{"formula": "MgO", "case": "magnesium divacancy (V_{Mg}–V_{Mg})", "xc": "r²SCAN", "remark": "v_Mg–v_Mg(-4) may not be converged", "lowest energy found relative to the nearest pair (charge -4, 4.21 Å apart) [eV]": -0.14}
{"formula": "Ge", "case": "Sb–Si defect pair (Sb_{Ge}–Si_{Ge})", "xc": "r²SCAN", "lowest energy found relative to the nearest pair (charge +1, 4.01 Å apart) [eV]": -0.02, "lowest energy found relative to the nearest pair (charge +1, 4.71 Å apart) [eV]": -0.02, "lowest energy found relative to the nearest pair (charge +1, 5.68 Å apart) [eV]": -0.02}
{"formula": "GaAs", "case": "B–Mg defect pair (B_{Ga}–Mg_{Ga})", "xc": "r²SCAN", "lowest energy found relative to the nearest pair (charge -1, 5.67 Å apart) [eV]": 0.06}
{"formula": "β-Ga₂O₃", "case": "Al–Be defect pair (Al_{Ga}–Be_{Ga})", "xc": "r²SCAN", "lowest energy found relative to the nearest pair (charge -1, 4.47 Å apart) [eV]": -0.04}
{"formula": "monoclinic HfO₂", "sg": "P2₁/c", "case": "C–Sr defect pair (C_{O}–Sr_{Hf})", "xc": "r²SCAN", "lowest energy found relative to the nearest pair (charge -4, 4.6 Å apart) [eV]": -0.90, "lowest energy found relative to the nearest pair (charge -4, 4.92 Å apart) [eV]": -1.10}
{"formula": "zinc-blende ZnS", "sg": "F4̄3m", "case": "Ag–Al defect pair (Ag_{Zn}–Al_{Zn})", "xc": "r²SCAN", "lowest energy found relative to the nearest pair (charge 0, 5.39 Å apart) [eV]": 0.18}
{"formula": "Si", "case": "In–Te defect pair (In_{Si}–Te_{Si})", "xc": "r²SCAN", "lowest energy found relative to the nearest pair (charge +1, 3.85 Å apart) [eV]": 0.74, "lowest energy found relative to the nearest pair (charge +1, 4.52 Å apart) [eV]": 0.78, "lowest energy found relative to the nearest pair (charge +1, 5.45 Å apart) [eV]": 0.89}
{"formula": "wurtzite GaN", "sg": "P63mc", "case": "C on Ga's site next to a vacancy of Ga", "xc": "r²SCAN", "lowest energy found relative to the nearest pair (charge -2, 4.5 Å apart) [eV]": 1.27}
{"formula": "cubic Sc2O3", "sg": "Ia-3", "case": "F on O's site next to Si on Sc's site", "xc": "r²SCAN", "lowest energy found relative to the nearest pair (charge +2, 3.68 Å apart) [eV]": 0.51, "lowest energy found relative to the nearest pair (charge +2, 3.9 Å apart) [eV]": 0.63, "lowest energy found relative to the nearest pair (charge +2, 4.16 Å apart) [eV]": 0.56, "lowest energy found relative to the nearest pair (charge +2, 4.17 Å apart) [eV]": 0.53, "lowest energy found relative to the nearest pair (charge +2, 4.18 Å apart) [eV]": 0.50, "lowest energy found relative to the nearest pair (charge +2, 4.2 Å apart) [eV]": 0.56}
{"formula": "CdTe", "case": "As–In defect pair (As_{Te}–In_{Cd})", "xc": "r²SCAN", "lowest energy found relative to the nearest pair (charge 0, 5.44 Å apart) [eV]": 0.33}
{"formula": "rutile GeO₂", "case": "Ga–Ga defect pair (Ga_{Ge}–Ga_{Ge})", "xc": "r²SCAN", "lowest energy found relative to the nearest pair (charge -2, 4.41 Å apart) [eV]": -0.15}
{"formula": "baddeleyite (ZrO₂)", "case": "Mg–N defect pair (Mg_{Zr}–N_{O})", "xc": "r²SCAN", "lowest energy found relative to the nearest pair (charge -3, 4.63 Å apart) [eV]": -0.34, "lowest energy found relative to the nearest pair (charge -3, 4.94 Å apart) [eV]": -0.36}